Calculated properties

| compound | symmetry | system | functional | remark | result |
|---|---|---|---|---|---|
| amorphous InGaZnO₄ quenched at 270 K/ps | - | Zn atom (bonded to 6 O; 3.65 Å from the defect) at interstitial H (charge -1; as H on metal; nearest metals Zn at 1.7 Å, In at 1.9 Å, Zn at 2.6 Å, Ga at 2.8 Å and Ga at 3.0 Å) | r2SCAN | such values missed their lab check; a learned potential made the glass; usually not the lowest form at this charge | ⁶⁷Zn quadrupolar coupling constant C_Q -23.2 MHz; electric field gradient asymmetry parameter 0.05 |
| Sr-site-substituted SrTiO₃ in the perovskite structure (4 Ca per 8 f.u.) | - | one quasi-random cell, (001) film at +3% biaxial strain, space group Pm, pseudocubic axes a ≤ b, single domain at 0 K and fixed strain | LDA | the same calculation in r2SCAN+rVV10 missed its lab check; the perovskite cell's tilts and polarity may come from its cation order; for one orientation of the dopants; the cell is polar, so this may be a frozen ferroelectric's response; omits the quantum motion that keeps real SrTiO3 non-polar | average static permittivity ⟨ε_s⟩ 45.0; static out-of-plane permittivity 45.7; static dielectric constant along a 30.0; static permittivity ε_b 59.3; c-axis static dielectric constant 45.7 |
| dual cation-doped m-HfO₂ (P21/c) with La on 12.5% and Ge on 6.25% of cation sites and charge-compensating vacancies on 3.12% of O sites | - | stress-free, one quasi-random Hf26La4Ge2O62 cell | LDA | not checked against measurements | orientationally averaged ε_∞ 4.96 |
| AlMe2Cl adsorbed on Ge(110), with one H on each top Ge atom | - | coverage 0.74 per nm², intact | rev-vdW-DF2//r²SCAN+rVV10 | not checked against measurements; counts from the monomer, though the vapour can be largely dimers | E_ad (negative values indicate attraction to the surface) -0.51 eV |
| oxygen vacancy (V_O) in amorphous indium gallium zinc oxide with In:Ga:Zn = 3:1:1 | - | 168-atom sample no. 8 | r²SCAN + transition-state theory | a learned potential made the glass; not checked against measurements | log10(D [cm²/s]) (q = +2, T = 100 °C) -20.6; log10(D [cm²/s]) (q = +2, T = 200 °C) -16.7; log10(D [cm²/s]) (q = +2, T = 300 °C) -14.2; log10(D [cm²/s]) (q = +2, T = 400 °C) -12.5 |
| loss of one Cl atom from adsorbed SiCl₂N(CH₃)₂ to the surface, forming SiClN(CH₃)₂* and Cl*, on Si-terminated TiSi₂ (C54) (111) | - | - | optB88-vdW//rev-vdW-DF2 | the same calculation in rev-vdW-DF2 missed its lab check | E_a from the adsorbed reactant 0.62 eV |
| hydrogen interstitial (H_i) in amorphous In-Zn oxide with In:Zn = 1:1 | - | charge -1, with H bonded to Zn at 1.70 Å, Zn at 1.83 Å, and 2.60 Å from the nearest O | r2SCAN | a learned potential made the glass; this method's wavenumbers just missed their lab check | harmonic ν_max of H 1305 1/cm; QTAIM charge of H -0.45 e |
| gaseous CoMe2⁻ | - | anion of: dimethylcobalt | ωB97M-V//ωB97X-D3(BJ) | - | ground-state spin multiplicity (2S + 1) 3 |
| Ru(0001) slab with an ordered (2×2) overlayer of O adatoms in threefold hcp positions (¼ monolayer) | - | surface O atom (bonded to 3 Ru, and to Al of the adsorbate; 0.2 Å above the adsorbate-free surface's top heavy atom) beside reacted AlMe3 (split into C2H6Al (on O and Ru) and CH3 (on Ru)), coverage 0.99 per nm² | r²SCAN ΔSCF on r²SCAN+rVV10 geometries | its lab check passed, but had no case like this; other products may be lower | O 1s binding energy (referenced to the Fermi level, calibrated to one measured line) 530.61 eV |
| wurtzite GaN | P63mc | interstitial Rh, net spin 0 μB at charge +3 and 1 μB at charge +2 | HISS | such values missed their lab check | vertical emission energy for radiative electron capture at charge state +3 1.97 eV; E_opt (vertical), electron photoionization to the conduction band from charge +2 3.78 eV; vertical emission energy for radiative capture of a hole by the defect in charge state +2 0.28 eV; vertical optical transition energy for hole ionization at q = +3 2.09 eV |
| amorphous In-Ga-Zn oxide (In:Ga:Zn = 4:2:3) | - | O atom (neighbours Zn at 1.99 Å (which has 4 O), In at 2.07 Å (4 O), In at 2.10 Å (6 O), Zn at 2.47 Å (4 O); 2.62 Å from the defect) at interstitial H (charge -1; as H on metal; nearest metals Zn at 1.7 Å, In at 2.0 Å, Zn at 2.4 Å, Ga at 3.2 Å and In at 3.2 Å) | r2SCAN | such values missed their lab check; a learned potential made the glass; usually not the lowest form at this charge | NQCC C_Q for ¹⁷O 5.08 MHz; electric field gradient asymmetry parameter 0.20 |
| non-crystalline In–Ga–Zn oxide with [In]:[Ga]:[Zn] = 2:2:1 | - | Zn atom (bonded to 4 O; 2.56 Å from the defect) at interstitial H (charge -1; as a hydroxyl; nearest metals Ga at 2.4 Å, Zn at 2.6 Å, Zn at 2.6 Å, In at 2.8 Å and Ga at 2.9 Å) | r2SCAN | such values missed their lab check; a learned potential made the glass; it may ionize in a larger cell; metals trap two of the electrons, and in HSE06 such forms are almost never as stable as charge +1; the sign means little, as η is near 1 | ⁶⁷Zn quadrupolar coupling constant C_Q -14.2 MHz; electric field gradient asymmetry parameter 0.99 |
| Co3O4 | Fd-3m | - | rev-vdW-DF2 | open d shells are described poorly without a U | maximum phonon frequency without non-analytical term correction (NAC) 632 1/cm; phonon zero-point energy 0.076 eV per atom; S_vib at 298 K per mole of formula units 103.3 J/(mol K) |
| 2-atom Co cluster on CH₃-covered Si(111) with full coverage of one CH₃ on each top-layer Si atom | - | unreacted with the surface | r²SCAN+rVV10 | this method missed its lab check; may include a change of the surface itself; an atom lies within the surface; a much lower form may have been missed; the flat form isn't level | energy of the heaped or upright form less the flat-lying form 4.16 eV |
| polar orthorhombic (Pca21) HfO₂ with Ce on 6.25% of the cation sites | - | (001) film at -2% biaxial strain, one quasi-random Hf30Ce2O64 cell, uniform polarization reversal with oxygen crossing the cation planes, through Pbcm | r²SCAN+rVV10 | - | mean anion–cation relative displacement 0.703 Å; average dynamical charge per anion along the switching path -1.99 e |
| monoclinic HfO₂ | - | vanadium at the hafnium position | r²SCAN with HSE06 band edges | less sure for a partly filled d or f shell; the host's gap may be too narrow; this method missed its lab check | donor level (+/0) above E_v 1.95 eV; donor ionization energy (+/0) 3.74 eV; acceptor ionization energy (0/-) 2.67 eV; acceptor level (0/-) below E_c 3.02 eV; double acceptor level (-/2-) above E_v 4.51 eV; double acceptor level (-/2-) below E_c 1.17 eV |
| Rh(111) (clean surface) | - | C atom (bonded to 3 H and C; 3.4 Å above the adsorbate-free surface's top heavy atom; one of 3 alike) of intact adsorbed Si(OEt)4, coverage 1.01 per nm² | PBEsol ΔSCF on r²SCAN+rVV10 geometries | not checked against measurements; the hole is probably overscreened in this small cell | core-level C 1s binding-energy shift (relative to C bonded to 3 H and C in gaseous Si(OEt)4, after adding the adsorbate-free surface's work function) -0.17 eV |
| bare IrO₂(110) surface | - | etch step HF(g) → F (on 1 Ir) + H (on 1 O) (HF splitting its H-F bond, starting over Ir and O), 1.20 nm² cell | rev-vdW-DF2//r²SCAN+rVV10 | not checked against measurements | reaction energy from the separated reactants to the product -2.06 eV |
| HBr adsorbed on Al-terminated Al3Ta(110) | - | - | rev-vdW-DF2 | - | d(Br–H) in the adsorbate 1.48 Å |
| the aqueous conversion of [Ni(SO4)(OH)(H2O)4]⁻ (octahedral, triplet, ligand bound by 1 sulfuryl O) to [Ni(SO4)(OH)(H2O)3]⁻ (square pyramidal, triplet, ligand bound by 1 sulfuryl O) | - | balanced by liquid water; ligand, in any protonation state: sulfate | ωB97M-V/SMD//B3LYP-D4 with no outer waters | not checked against measurements | standard-state Gibbs free energy change (25 °C) 7.1 kJ mol⁻¹ |
| crystalline InGaZnO₄ (R3m) at a substitutional Nb doping level of 1.4×10²¹/cm³ (Ga-site fraction 11.1%) | - | crystal with Ga and Zn in separate layers, periodic array of neutral dopants, at the undoped r2SCAN lattice, site symmetry m | r2SCAN | not checked against measurements; the cell's shape limits the site symmetry; another form is close in energy, and other methods may prefer it | average first-shell distance around niobium 1.990 Å; shortest Nb nearest-neighbor distance 1.883 Å; maximum nearest-neighbor (NN) distance d_max of Nb 2.073 Å; magnitude of the Nb off-centring from the lattice site 0.11 Å; average nearest-neighbor distance of the replaced atom in the undoped crystal 1.932 Å |
| bond-breaking step NH₃* → NH₂* + hydrogen adatom on molybdenum (110) with a preadsorbed C₆H₆ density of 1.1 nm⁻² | - | 1.75 nm² cell | r²SCAN+rVV10//rev-vdW-DF2 | not checked against measurements | ΔE_rxn (species adsorbed separately) -0.96 eV |
| non-crystalline Al₂O₃ with 7.2 surface OH groups per square nanometer | - | reaction O-H* + MoCl5 → O-MoCl4* + HCl at a full inhibitor layer of (dimethylamino)trimethylsilane (bound by SiMe3(NMe2) + H* → SiC3H9* + C2H7N; 2.7 per nm²), less one molecule per cell,, 1.11 nm² cell | r²SCAN+rVV10 | one patch of a glass that a learned potential made; the slab has a lower form | Bader atomic charge of the O atom taking part in the reaction, at the transition state -0.91 e; Bader atomic charge of the H atom taking part in the reaction, at the transition state 0.51 e; Bader atomic charge of the Mo atom taking part in the reaction, at the transition state 2.21 e; Bader atomic charge of the Cl atom taking part in the reaction, at the transition state -0.59 e |
| CCHCHC(C)CHC* on Ir(111) | - | - | rev-vdW-DF2 | - | Bader net charge Q_ads -0.96 e; work function change upon adsorption at one adsorbate per 1.03 nm² -0.97 eV; ω_max of the adsorbate (harmonic) 3082 1/cm |
| gaseous TeCl(OiPr) | - | name: chloro(isopropoxo)tellurium | ωB97X-D3(BJ) | - | Hirshfeld charge of the tellurium atom 0.29 e; Hirshfeld charge of the chlorine atom -0.17 e; q_Hirshfeld(OiPr) -0.12 e |
| hydroxylated monoclinic ZrO₂(1̄11) with 4.5 bridging OH nm⁻² | - | reaction O-[C4H12NSi]* + MoO2Cl2 → O-MoOCl2(O[C4H12NSi])* at a full inhibitor layer of bis(dimethylamino)dimethylsilane (bound by SiMe2(NMe2)2 + H* → SiC4H12N* + C2H7N; 2.3 per nm²), 1.33 nm² cell | HSE06-D3(BJ)//r²SCAN+rVV10 | not checked against measurements; the reference layer relaxed to a lower form; the top may be a constrained point on the way into the layer | TS energy relative to separated reactants 1.13 eV |
| amorphous In2O3 | - | In atom (bonded to 4 O; to 5 O without the defect; 2.53 Å from the defect) at an O vacancy (charge +2; the missing O was bonded to 4 In; nearest metals In at 2.5 Å, In at 2.6 Å, In at 2.6 Å, In at 2.8 Å and In at 3.3 Å) | r2SCAN | such values missed their lab check, which had only other elements; a learned potential made the glass; the sign means little, as η is near 1 | quadrupole coupling constant C_Q of ¹¹⁵In 239 MHz; electric field gradient asymmetry parameter 0.98 |
| O vacancy with added F near the amorphous HfO₂/amorphous InGa₃Zn₂O₈ interface | - | 6.3 Å into the amorphous InGa3Zn2O8 from interface 1 | HSE06 | one site in one model; includes a wider rearrangement of the stack; not checked against measurements | energy required to remove the F atom to a free neutral atom at fixed defect charge +1 6.48 eV; binding energy with respect to atomic F (positive = exothermic binding) at E_F = E_C of amorphous InGa₃Zn₂O₈ 4.96 eV |
| V_O defect in amorphous In-Zn oxide, In/Zn = 5/1 | - | 174-atom sample no. 6 | r²SCAN + transition-state theory | a learned potential made the glass; not checked against measurements | log10(D [cm²/s]) (q = +2, T = 100 °C) -17.8; log10(D [cm²/s]) (q = +2, T = 200 °C) -14.2; log10(D [cm²/s]) (q = +2, T = 300 °C) -11.9; log10(D [cm²/s]) (q = +2, T = 400 °C) -10.3 |
| the gas-phase ion-pair formation e⁻ + SnMe2(vinyl) → SnMe(vinyl)⁺ + CH3⁻ + e⁻ | - | - | PBE0-D3(BJ)//ωB97X-D3(BJ) | not checked against measurements | thermochemical threshold at 0 K 9.28 eV |
| beta-Si₃N₄ | - | silver diffusing interstitially, path: the lowest for long-range travel along one line, charge 0 | HSE06 | the supercell may bias an open shell's anisotropy; not checked against measurements | dE_m/dε for in-plane biaxial strain, (001) plane (ε > 0 in tension) -8 meV/%; strain coefficient of the migration energy under uniaxial tension along [100] -2 meV/% |
| alpha-quartz SiO₂ | P3₂21 | Os_Si center, net spin 2 μB at charge -2 and 3 μB at charge -3 | HISS | a lower electronic state was found; an unsure charge correction; such values missed their lab check | emission FWHM at 0 K for hole capture in charge state -3 0.61 eV |